Calculated properties

Task: estimate the LDA result for Ni5GeBi (space group I4/mmm).
Answer: shear modulus 70 GPa and Young's modulus (Y) 183 GPa

Task: estimate the r²SCAN result for BaTi6Ta3C6O6 (space group C2/m, no. 12).
Answer: shear modulus 84 GPa and Young's modulus (Y) 214 GPa

Q: What does r²SCAN+rVV10 give for LiTeO2Br (space group P21/m)?
A: The shear modulus is 19 GPa and the Young's modulus (Y) is 49 GPa.

Q: What does r²SCAN+rVV10 give for sodium magnesium aluminum telluride (NaMgAl13Te20) (space group P1, no. 1)?
A: The shear modulus is 17 GPa and the Young's modulus (Y) is 41 GPa.

Q: What does r²SCAN give for Ni2SbTe2 (space group P6_3/mmc, no. 194)?
A: The shear modulus is 19 GPa and the Young's modulus (Y) is 49 GPa.

Task: estimate the r²SCAN result for Y3Pa3Ge2Si9 (space group Imm2, no. 44).
Answer: shear modulus 48 GPa and Young's modulus (Y) 126 GPa

Task: estimate the r²SCAN+rVV10 result for Tl4HfS4 (space group P-1).
Answer: shear modulus 16 GPa and Young's modulus (Y) 41 GPa

Task: estimate the r²SCAN+rVV10 result for zirconium silicide (Zr2Si) (space group I4/mcm, no. 140).
Answer: shear modulus 98 GPa and Young's modulus (Y) 236 GPa

Task: estimate the r²SCAN result for scandium hafnium nitride (ScHf7N10) (space group P1, no. 1).
Answer: shear modulus 143 GPa and Young's modulus (Y) 349 GPa

Task: estimate the r²SCAN result for κ-Co3AlC (space group Pm-3m).
Answer: shear modulus 122 GPa and Young's modulus (Y) 310 GPa

Q: What does r²SCAN give for β-MgMoO4 (space group C2/m, no. 12)?
A: The shear modulus is 34 GPa and the Young's modulus (Y) is 92 GPa.

Q: What does r²SCAN+rVV10 give for dysprosium yttrium sulfide (DyY3S6) (space group P2_1/m, no. 11)?
A: The shear modulus is 43 GPa and the Young's modulus (Y) is 111 GPa.

Task: estimate the GGA-PBEsol result for rock-salt ThC (space group Fm-3m, no. 225).
Answer: shear modulus 75 GPa and Young's modulus (Y) 191 GPa

Task: estimate the r²SCAN result for Li2Ca2ZnGeAs4 (space group C2/m).
Answer: shear modulus 37 GPa and Young's modulus (Y) 90 GPa

Q: What does r²SCAN+rVV10 give for strontium cadmium arsenide (SrCd2As2) (space group P-3m1, no. 164)?
A: The shear modulus is 32 GPa and the Young's modulus (Y) is 81 GPa.

Task: estimate the r²SCAN+D4 result for GaGeH3CO3 (space group P-1, no. 2).
Answer: shear modulus 10 GPa and Young's modulus (Y) 25 GPa

Q: What does r²SCAN give for BiAsO3 (space group P2_1/c, no. 14)?
A: The shear modulus is 15 GPa and the Young's modulus (Y) is 38 GPa.

Task: estimate the r²SCAN result for HgIn3Ge3SbO14 (space group R-3m, no. 166).
Answer: shear modulus 88 GPa and Young's modulus (Y) 232 GPa

Task: estimate the r²SCAN+rVV10 result for NaSrAlH2F4 (space group P3).
Answer: shear modulus 27 GPa and Young's modulus (Y) 67 GPa

Task: estimate the r²SCAN result for RbMnCoAs2 (space group I-4m2).
Answer: shear modulus 21 GPa and Young's modulus (Y) 52 GPa

Q: What does r²SCAN+rVV10 give for Y2O2Te (space group I4/mmm, no. 139)?
A: The shear modulus is 45 GPa and the Young's modulus (Y) is 116 GPa.

Task: estimate the r²SCAN+rVV10 result for ThSiTe (space group I4/mmm).
Answer: shear modulus 48 GPa and Young's modulus (Y) 120 GPa

Q: What does r²SCAN give for In4Al4Se3S5 (space group Cc, no. 9)?
A: The shear modulus is 7 GPa and the Young's modulus (Y) is 18 GPa.

Task: estimate the r²SCAN result for Mg3In28CrN32 (space group P3m1).
Answer: shear modulus 55 GPa and Young's modulus (Y) 145 GPa

Task: estimate the r²SCAN result for titanium aluminum germanide (Ti3Al7Ge2) (space group C2/m, no. 12).
Answer: shear modulus 94 GPa and Young's modulus (Y) 223 GPa

Task: estimate the r²SCAN result for CaLaSi2 (space group Pmmn).
Answer: shear modulus 44 GPa and Young's modulus (Y) 108 GPa

Task: estimate the r²SCAN+D4 result for hafnium telluride (HfTe6) (space group C2/m, no. 12).
Answer: shear modulus 14 GPa and Young's modulus (Y) 34 GPa

Task: estimate the GGA-PBEsol result for Ta4V3B4C4 (space group Immm, no. 71).
Answer: shear modulus 239 GPa and Young's modulus (Y) 574 GPa

Task: estimate the r²SCAN+rVV10 result for tungsten gallium silicide (W3Ga2Si4) (space group I4/mmm, no. 139).
Answer: shear modulus 126 GPa and Young's modulus (Y) 315 GPa

Task: estimate the r²SCAN result for terbium molybdenum silicide (Tb2MoSi2) (space group C2/m, no. 12).
Answer: shear modulus 58 GPa and Young's modulus (Y) 146 GPa

Task: estimate the GGA-PBEsol result for Ti4GaGe3Sb3Te (space group P-4m2, no. 115).
Answer: shear modulus 80 GPa and Young's modulus (Y) 191 GPa

Q: What does r²SCAN+rVV10 give for Rh4Ge3Bi (space group R3, no. 146)?
A: The shear modulus is 30 GPa and the Young's modulus (Y) is 82 GPa.